{"compound": "SiF₃N(CH₃)₂(ads) → SiF₂N(CH₃)₂(ads) + F(ads) on clean Si-terminated ZrSi₂(021), axes c < a < b", "method": "RPBE//rev-vdW-DF2", "remark": "the reactant is unbound in this method, so this means little", "activation energy from the adsorbed reactant [eV]": 0.69}
{"compound": "RhAl(110)/O-terminated α-quartz SiO₂(0001) coincidence interface with Ru substituted on Al sites", "system": "one impurity atom per 1.25 nm², near-coincidence match of 10:6 surface cells, in-plane rotation 0°, misfit accommodated by straining SiO₂ 0.9% and -1.1%", "method": "DFT-r2SCAN", "remark": "not checked against measurements; an idealized interface, with no sites tried inside the SiO2; the partner has distorted", "energy of the solute at its most stable segregation site minus that on a substitutional site in bulk RhAl [eV]": -0.36}
{"compound": "a bilayer of boron phosphide on WSSe (Se-W-S from the bottom) in AbA Bc stacking", "system": "sites lettered from the bottom, anions in capitals, strained to a common lattice", "method": "rev-vdW-DF2 in Quantum ESPRESSO on VASP's geometries", "remark": "not checked against measurements; a Janus layer's step is sensitive to this code's pseudopotentials", "potential step (top vacuum minus bottom vacuum) [mV]": -475.9}
{"compound": "cleavage of hydrogen from surface-bound CH₃CH₂CH₂CH, with CH₃CH₂CH₂C and H both staying adsorbed, on Ni₂Al₃(101̄1) terminated by aluminum", "method": "optB88-vdW//rev-vdW-DF2", "remark": "the same calculation in rev-vdW-DF2 missed its lab check", "activation energy from the adsorbed reactant [eV]": 1.37}